First-principles data

- gaseous WS3, name: tungsten trisulfide: B2GP-PLYP-D3(BJ)//ωB97X-D3(BJ) (remark: not checked against measurements) vertical electron affinity EA_v 3.06 eV, EA_ad 3.37 eV